{"compound": "RhMoTaTi", "space_group": "F4̄3m", "method": "DFT (r2SCAN)", "remark": "doubtful: two programs disagree under PBEsol", "resistivity at 300 K [μΩ cm]": 11.8}
{"compound": "RhIrNi2Al4", "space_group": "Pmm2", "method": "DFT (r2SCAN)", "density of states within about 0.2 eV of the Fermi level [states/eV per atom]": 0.396}